At the r²SCAN level, neutral indium on the arsenic site (InAs) (site 2 of 3) in As<sub>5</sub>In<sub>8</sub>N<sub>3</sub> (Pmm2, No. 25) (32-atom supercell) shows an average nearest-neighbor outward relaxation at the defect site of 0.124 Å and a displacement d<sub>max</sub> of the most displaced host atom of 0.259 Å.
According to r²SCAN, a neutral missing yttrium atom (VY) (next to 2 Sn and 4 Te) in SnTe<sub>4</sub>Y<sub>5</sub> (I4/m, No. 87) (30-atom supercell) has an average nearest-neighbor outward relaxation at the defect site of -0.028 Å and a displacement d<sub>max</sub> of the most displaced host atom of 0.043 Å.
According to r²SCAN, a neutral missing indium atom (VIn) (next to 2 Cl and 4 I) in ordered InCl<sub>0.25</sub>I<sub>0.75</sub> (Cmmm, No. 65) (32-atom supercell) (remark: doubtful: the cell's symmetry or starting geometry may have kept it from a lower structure) has an average nearest-neighbor outward relaxation at the defect site of 0.148 Å and a displacement d<sub>max</sub> of the most displaced host atom of 0.484 Å.
At the PBEsol level, a neutral missing indium atom (VIn) (next to 2 In and 4 Sb) in AsIn<sub>6</sub>Sb<sub>5</sub> (P4mm, No. 99) (24-atom supercell) shows an average nearest-neighbor outward relaxation at the defect site of -0.431 Å and a displacement d<sub>max</sub> of the most displaced host atom of 1.169 Å.
At the r²SCAN level, a neutral In vacancy (site 2 of 3) in In6AlSb7 (Imm2) (28-atom cell) shows an average nearest-neighbor outward relaxation at the defect site of -0.366 Å and a displacement d<sub>max</sub> of the most displaced host atom of 0.514 Å.
According to r²SCAN, neutral zinc on the platinum site (ZnPt) in HfNiPtZn (F-43m, No. 216) (32-atom supercell) has an average nearest-neighbor outward relaxation at the defect site of -0.021 Å and a displacement d<sub>max</sub> of the most displaced host atom of 0.067 Å.
At the PBEsol level, a neutral Si vacancy in alpha-quartz SiO2 (P3121) (27-atom cell) shows an average nearest-neighbor outward relaxation at the defect site of -0.150 Å and a displacement d<sub>max</sub> of the most displaced host atom of 0.529 Å.
According to r²SCAN, a neutral missing mercury atom (VHg) (site 1 of 4) in CdHg<sub>4</sub>Mg<sub>2</sub>Te<sub>7</sub> (Cm, No. 8) (42-atom supercell) has an average nearest-neighbor outward relaxation at the defect site of -0.248 Å and a displacement d<sub>max</sub> of the most displaced host atom of 0.354 Å.
At the r²SCAN level, a neutral Ir vacancy in LaIr2O6 (P-31m) (27-atom cell) shows an average nearest-neighbor outward relaxation at the defect site of 0.207 Å and a displacement d<sub>max</sub> of the most displaced host atom of 0.242 Å.
According to r2SCAN+D3(BJ), a neutral Bi vacancy (site 1 of 2) in Bi2SbSe3 (P-3m1) (36-atom cell) has an average nearest-neighbor outward relaxation at the defect site of 0.121 Å and a displacement d<sub>max</sub> of the most displaced host atom of 0.274 Å.
According to r²SCAN, neutral strontium on the barium site (SrBa) in Ba<sub>2</sub>Sr<sub>7</sub> (P-31m, No. 162) (27-atom supercell) has an average nearest-neighbor outward relaxation at the defect site of -0.024 Å and a displacement d<sub>max</sub> of the most displaced host atom of 0.026 Å.
At the r²SCAN level, a neutral Au-on-Hf antisite (10-fold site) in Hf3Au5 (P4/mmm) (32-atom cell) shows an average nearest-neighbor outward relaxation at the defect site of 0.037 Å and a displacement d<sub>max</sub> of the most displaced host atom of 0.047 Å.
At the PBEsol level, a neutral missing tantalum atom (VTa) (site 2 of 2) in ordered Ta<sub>0.75</sub>Nb<sub>0.25</sub>Co<sub>3</sub> (Cmmm, No. 65) (32-atom supercell) shows an average nearest-neighbor outward relaxation at the defect site of -0.105 Å and a displacement d<sub>max</sub> of the most displaced host atom of 0.115 Å.
At the r²SCAN level, a neutral missing titanium atom (VTi) (site 1 of 4) in Nb<sub>3</sub>Ti<sub>4</sub> (P2<sub>1</sub>/m, No. 11) (28-atom supercell) shows an average nearest-neighbor outward relaxation at the defect site of -0.062 Å and a displacement d<sub>max</sub> of the most displaced host atom of 0.615 Å.
At the r²SCAN level, a neutral missing silicon atom (VSi) (site 2 of 2) in ordered Ba<sub>0.5</sub>Sr<sub>0.5</sub>MgSi (P4mm, No. 99) (24-atom supercell) shows an average nearest-neighbor outward relaxation at the defect site of 0.054 Å and a displacement d<sub>max</sub> of the most displaced host atom of 0.158 Å.
According to r²SCAN, a neutral missing yttrium atom (VY) (next to 3 As, 1 Ge and 2 S) in As<sub>4</sub>GeS<sub>3</sub>Y<sub>8</sub> (R-3m, No. 166) (32-atom supercell) has an average nearest-neighbor outward relaxation at the defect site of 0.013 Å and a displacement d<sub>max</sub> of the most displaced host atom of 0.097 Å.
At the r²SCAN level, a neutral La vacancy in LaYO3 (P-6m2) (45-atom cell) shows an average nearest-neighbor outward relaxation at the defect site of 0.177 Å and a displacement d<sub>max</sub> of the most displaced host atom of 0.520 Å.
According to r2SCAN+D3(BJ), a neutral missing selenium atom (VSe) (6-fold site) in Sb<sub>6</sub>Se<sub>4</sub>Te<sub>5</sub> (P-1, No. 2) (30-atom supercell) has an average nearest-neighbor outward relaxation at the defect site of -0.150 Å and a displacement d<sub>max</sub> of the most displaced host atom of 0.669 Å.
At the r²SCAN level, neutral gallium on the phosphorus site (GaP) in Ga<sub>3</sub>NP<sub>2</sub> (Imm2, No. 44) (30-atom supercell) shows an average nearest-neighbor outward relaxation at the defect site of 0.053 Å and a displacement d<sub>max</sub> of the most displaced host atom of 0.226 Å.
According to r²SCAN, a neutral missing oxygen atom (VO) (site 1 of 3) in Cl<sub>2</sub>Ni<sub>3</sub>O<sub>10</sub>Se<sub>4</sub> (C2/m, No. 12) (38-atom supercell) (remark: not the ground state) has an average nearest-neighbor outward relaxation at the defect site of -0.270 Å and a displacement d<sub>max</sub> of the most displaced host atom of 0.277 Å.
At the r²SCAN level, a neutral Fe-on-Mn antisite in Ti2MnFeRh2Al2 (P-4m2) (32-atom cell) (remark: doubtful) shows an average nearest-neighbor outward relaxation at the defect site of -0.018 Å and a displacement d<sub>max</sub> of the most displaced host atom of 0.085 Å.
According to r²SCAN, a neutral missing nickel atom (VNi) (site 3 of 5) in CrGaNi<sub>14</sub> (P4/mmm, No. 123) (32-atom supercell) has an average nearest-neighbor outward relaxation at the defect site of -0.028 Å and a displacement d<sub>max</sub> of the most displaced host atom of 0.032 Å.
At the r²SCAN level, a neutral missing chromium atom (Va<sub>Cr</sub>) in CoCrV<sub>2</sub> (P4/mmm, No. 123) (32-atom supercell) (remark: doubtful) shows an average nearest-neighbor outward relaxation at the defect site of -0.074 Å and a displacement d<sub>max</sub> of the most displaced host atom of 0.074 Å.
According to r²SCAN, neutral phosphorus on the gallium site (PGa) in ordered Ga<sub>0.25</sub>Al<sub>0.75</sub>P<sub>0.75</sub>As<sub>0.25</sub> (Amm2, No. 38) (32-atom supercell) has an average nearest-neighbor outward relaxation at the defect site of 0.054 Å and a displacement d<sub>max</sub> of the most displaced host atom of 0.088 Å.
According to r²SCAN, a neutral Al-on-Ga antisite (4-fold site) in Ca2ZnGa3Al4 (P-4m2) (30-atom cell) has an average nearest-neighbor outward relaxation at the defect site of 0.031 Å and a displacement d<sub>max</sub> of the most displaced host atom of 0.059 Å.
According to r²SCAN, a neutral missing titanium atom (VTi) in TiW<sub>2</sub> (I4/mmm, No. 139) (27-atom supercell) has an average nearest-neighbor outward relaxation at the defect site of -0.084 Å and a displacement d<sub>max</sub> of the most displaced host atom of 0.084 Å.
At the r²SCAN level, a neutral missing aluminum atom (VAl) (site 1 of 3) in ordered In<sub>0.25</sub>Al<sub>0.75</sub>P<sub>0.25</sub>As<sub>0.75</sub> (P3m1, No. 156) (32-atom supercell) shows an average nearest-neighbor outward relaxation at the defect site of 0.031 Å and a displacement d<sub>max</sub> of the most displaced host atom of 0.155 Å.
According to PBEsol, a neutral missing iron atom (VFe) in Fe<sub>4</sub>ScSi<sub>2</sub> (P4<sub>2</sub>/mnm, No. 136) (28-atom supercell) has an average nearest-neighbor outward relaxation at the defect site of -0.049 Å and a displacement d<sub>max</sub> of the most displaced host atom of 0.152 Å.
According to r²SCAN, a neutral O vacancy (next to 2 V) in Sr3HfV2O9 (P-3m1) (30-atom cell) has an average nearest-neighbor outward relaxation at the defect site of 0.081 Å and a displacement d<sub>max</sub> of the most displaced host atom of 0.268 Å.
At the r²SCAN level, a neutral missing indium atom (VIn) (site 2 of 2) in ordered In<sub>0.5</sub>Al<sub>0.5</sub>N (Pmn2<sub>1</sub>, No. 31) (32-atom supercell) shows an average nearest-neighbor outward relaxation at the defect site of 0.140 Å and a displacement d<sub>max</sub> of the most displaced host atom of 0.153 Å.
At the r²SCAN level, a neutral missing hafnium atom (VHf) in Hf<sub>6</sub>N<sub>2</sub>O (P-31m, No. 162) (27-atom supercell) shows an average nearest-neighbor outward relaxation at the defect site of 0.057 Å and a displacement d<sub>max</sub> of the most displaced host atom of 0.115 Å.
At the HSE06 level, a neutral Ni vacancy in Ni2VPO7 (Cm) (33-atom cell) shows an average nearest-neighbor outward relaxation at the defect site of 0.334 Å and a displacement d<sub>max</sub> of the most displaced host atom of 0.771 Å.